First-principles data

r²SCAN+rVV10 gives dichlorodimethylsilane adsorbed on bare Cu(111) surface (0.88 nm² surface unit cell) a supercell dipole moment change due to adsorption, positive when the positive end points to the vacuum of 0.60 e Å, an adsorbate-induced work function shift of -1.21 eV, a zero-point energy (ZPE) contribution to the adsorption energy of -0.01 eV and a ΔS_ads (harmonic, 250 °C, 1 bar) of -149 J/(mol K). transition-state theory on ωB97M-V//r²SCAN+rVV10 predicts that the reaction O-H* + HfCl4 → O-HfCl3* + HCl at a full inhibitor layer of butyl(dimethylamino)dimethylsilane (bound by SiMe2(nBu)(NMe2) + H* → SiC6H15* + C2H7N; 2.5 per nm²), less one molecule per cell, on amorphous HfO2 with 6.7 OH per nm² (1.19 nm² cell, gas at 10 Pa) (remark: not checked against measurements; one patch of a glass that a learned potential made; with estimated vibrations) has a log10 of net reaction events per site per second at 150 °C, disregarding competing reactions of -0.9, a log10 of net reaction events per site per second at 250 °C, disregarding competing reactions of 1.8 and a log10 of net reaction events per site per second at 350 °C, disregarding competing reactions of 3.4. r²SCAN+rVV10 predicts that MoF6 adsorbed on a full inhibitor layer of butylphosphonic acid (bound by BuPO3H2 → PC4H10O3* + ½ H2; 5.9 per nm²) on bare Mo(110) surface (1.54 nm² surface unit cell) (remark: the adsorbed precursor is ionized, so this holds only at about one per cell) has a smallest separation between an F atom of the molecule and an H atom of an inhibitor of 2.25 Å, a height of the precursor Mo atom above the topmost heavy atom of the undisturbed layer of 2.7 Å and a q_Bader of the adsorbed molecule of -0.68 e. transition-state theory on optB88-vdW//r²SCAN+rVV10 gives the reaction [C2H2N3]* + Mo(CO)6 → [C2H2N3]Mo(CO)5* + CO at a full inhibitor layer of 1,2,4-triazole (bound by triazole → C2H2N3* + ½ H2; 5.6 per nm²) on clean TiN(100) (lateral cell area 1.78 nm², under 10 Pa of gas) (remark: not checked against measurements; from a constrained structure, not a true saddle; with estimated vibrations) a log10 of net reaction events per site per second at 150 °C, disregarding competing reactions of -7.1, a log10 of net reaction events per site per second at 250 °C, disregarding competing reactions of -6.2 and a log10 of net reaction events per site per second at 350 °C, disregarding competing reactions of -5.5. r²SCAN+rVV10 gives the reaction C4H7O2* + H2O → nPrCOOH + OH* at a full inhibitor layer of butanoic acid (bound by nPrCOOH + OH* → C4H7O2* + H2O; 3.4 per nm²) on amorphous SiO2 with 4.1 OH per nm² (1.45 nm² cell) (remark: one patch of a glass that a learned potential made; the slab has a lower form) a transition-state Bader charge of the reacting Si atom of 3.34 e and a transition-state Bader charge of the reacting H atom of 0.65 e. transition-state theory on r²SCAN+rVV10 gives the reaction MoO2Cl2 → MoO2Cl* + Cl* at a full inhibitor layer of (dimethylamino)trimethylsilane (bound by SiMe3(NMe2) → SiC3H9* + C2H6N*; 1.2 per nm²) on (2×1) oxygen-covered W(110) surface (½ ML in threefold sites) (lateral cell area 1.70 nm², under 10 Pa of gas) (remark: not checked against measurements; an unconfirmed saddle; with estimated vibrations) an Arrhenius activation energy for reaction from the adsorbed state (400 °C) of 0.19 eV, a log10(A / s⁻¹) for the reaction from the adsorbed state at 400 °C of 13.2, a log10(k/s⁻¹) from the adsorbed state at 400 °C of 11.8, a log10 of the backward rate constant (s⁻¹) at 400 °C of 9.9 and a log10 of the site-normalized forward reaction rate in s⁻¹ at 400 °C, treating the reaction as irreversible of 4.2. transition-state theory on optB88-vdW//r²SCAN+rVV10 gives (cyclopentadienyl)tris(dimethylamido)hafnium adsorbed on (0001) surface of β-Si₃N₄ bearing 6.0 Si-H bonds and 6.0 NH groups per square nanometer (lateral cell area 1.50 nm², under 10 Pa of gas) (remark: not checked against measurements) a common logarithm of the fraction of sites occupied by the intact molecule at equilibrium at 250 °C, disregarding reactions of -6.7. transition-state theory on rev-vdW-DF2//r²SCAN+rVV10 predicts that the reaction [C5H8N]* + Hf(NMe2)4 → NMe2* + [C5H8N]Hf(NMe2)3* (Hf(NMe2)4 = tetrakis(dimethylamido)hafnium) at a full inhibitor layer of pentanenitrile (bound by BuCN → C5H8N* + ½ H2; 2.5 per nm²) on bare Ru(0001) surface (lateral cell area 1.57 nm², under 10 Pa of gas) (remark: not checked against measurements; a structure isn't fully relaxed; from a constrained structure, not a true saddle; the final products' energy is unknown; with estimated vibrations) has a log10 of net reaction events per site per second at 150 °C, disregarding competing reactions of -24.4, a log10 of net reaction events per site per second at 250 °C, disregarding competing reactions of -21.0 and a log10 of net reaction events per site per second at 350 °C, disregarding competing reactions of -18.7. transition-state theory on optB88-vdW//r²SCAN+rVV10 gives the reaction [C4H9S]* + MoCl5 → Cl* + [C4H9S]MoCl4 at a full inhibitor layer of butanethiol (bound by BuSH + NH2* → C4H9S* + NH3; 3.4 per nm²), less one molecule per cell, on silicon (100)-(2×1) surface in which every dimer carries one NH₂ group and one hydrogen atom (NH₂ always on the same side of the row) (lateral cell area 1.18 nm², under 10 Pa of gas) (remark: not checked against measurements; an unconfirmed saddle; with estimated vibrations) a log10(k/s⁻¹) from the adsorbed state at 400 °C of 5.4. rev-vdW-DF2//r²SCAN+rVV10 gives the reaction O-H* + MoCl5 → O-MoCl4* + HCl at a full inhibitor layer of benzoic acid (bound by PhCOOH + OH* → C7H5O2* + H2O; 4.5 per nm²) on amorphous Al₂O₃ with 7.2×10¹⁴ OH/cm² (1.11 nm² surface unit cell) (remark: not checked against measurements; from a constrained structure, not a true saddle; one patch of a glass that a learned potential made; the slab has a lower form) an energy of the transition state with respect to the separated reactants of 4.35 eV, an activation barrier from the adsorbed state of 4.84 eV and a transition-state energy difference between the inhibited and uninhibited surfaces (inhibited − uninhibited, each at its best site) of 5.37 eV.